Compound	Theory	Work of separation [J/m²]	Shortest distance across [Å]	Interface dipole [eV]
rhombohedral LiCoO2(10-14)/orthorhombic CaTiO3(010)	r²SCAN+rVV10	2.21	1.91	-0.56